DFT results

orthorhombic ruthenium diantimonide (110) grown on monoclinic tricalcium tungstate (010) / r2SCAN+rVV10 with HSE06 band edges / ΔEv (film relative to the substrate) 3.03 eV / ΔEc (film relative to the substrate) -1.07 eV
R-3m GaGeTe(0001) on P42/mnm MgF2(101) / r2SCAN+rVV10 with HSE06 band edges / ΔEv (film relative to the substrate) 5.90 eV / ΔEc (film relative to the substrate) -2.93 eV
P4/nmm NaMgAs(101) on I4/mmm Pr2O2Te(101), fit 3 / r2SCAN+rVV10 with HSE06 band edges (remark: 4f levels left out) / ΔEv (film relative to the substrate) 0.272 eV / ΔEc (film relative to the substrate) -0.219 eV
cubic gallium arsenide (100) grown on tetragonal Sr₃Ti₂O₇ (001) / r2SCAN+rVV10 with HSE06 band edges / ΔEv (film relative to the substrate) 2.99 eV / ΔEc (film relative to the substrate) 0.840 eV
tetragonal InGaAs₂ (112) [zincblende (110)] grown on cubic zinc gallate (110) / r2SCAN+rVV10 with HSE06 band edges / ΔEv (film relative to the substrate) 3.13 eV / ΔEc (film relative to the substrate) -0.725 eV
R-3m CuAlO2(11-20) on P63/mmc MoSe2(0001), fit 2 / r2SCAN+rVV10 with HSE06 band edges / ΔEv (film relative to the substrate) 0.000534 eV / ΔEc (film relative to the substrate) 2.10 eV
cubic potassium hydride (100) grown on rhombohedral germanium telluride (112̄0) / r2SCAN+rVV10 with HSE06 band edges / ΔEv (film relative to the substrate) -0.998 eV / ΔEc (film relative to the substrate) 2.80 eV
cubic magnesium germanide (111) grown on cubic silicon (110), fit 3 / r2SCAN+rVV10 with HSE06 band edges / ΔEv (film relative to the substrate) 0.282 eV / ΔEc (film relative to the substrate) -0.413 eV
trigonal magnesium antimonide (0001) grown on trigonal calcium iodide (0001) / r2SCAN+rVV10 with HSE06 band edges / ΔEv (film relative to the substrate) 4.12 eV / ΔEc (film relative to the substrate) 0.354 eV
trigonal tin disulfide (0001) grown on orthorhombic copper zinc silicon sulfide (010) / r2SCAN+rVV10 with HSE06 band edges / ΔEv (film relative to the substrate) -1.43 eV / ΔEc (film relative to the substrate) -1.84 eV
Pa-3 RuS2(100) on P4/nmm AgLaOS(001) / r2SCAN+rVV10 with HSE06 band edges / ΔEv (film relative to the substrate) -0.948 eV / ΔEc (film relative to the substrate) -1.59 eV
tetragonal zinc germanium phosphide (110) grown on tetragonal copper indium sulfide (110) / r2SCAN+rVV10 with HSE06 band edges / ΔEv (film relative to the substrate) 0.195 eV / ΔEc (film relative to the substrate) 0.874 eV
cubic NbRuSb (100) grown on cubic silicon (100), fit 2 / r2SCAN+rVV10 with HSE06 band edges / ΔEv (film relative to the substrate) -0.231 eV / ΔEc (film relative to the substrate) -0.354 eV
monoclinic hafnium trisulfide (001) grown on orthorhombic rhodium(III) oxide (001) / r2SCAN+rVV10 with HSE06 band edges / ΔEv (film relative to the substrate) -0.191 eV / ΔEc (film relative to the substrate) -0.816 eV
hexagonal manganese telluride (101̄2) grown on tetragonal bismuth oxybromide (001) / r2SCAN+rVV10 with HSE06 band edges / ΔEv (film relative to the substrate) 3.03 eV / ΔEc (film relative to the substrate) 1.30 eV
cubic K₃OI (100) grown on cubic zinc selenide (110) / r2SCAN+rVV10 with HSE06 band edges / ΔEv (film relative to the substrate) 1.12 eV / ΔEc (film relative to the substrate) 1.14 eV